Simulation summary

Formula, System, Functional, Remark, Ionization potential [eV]
BiSbSe3, "sheet, two layers, parallel, Se over a deeper Se", MS2, doubtful, 5.48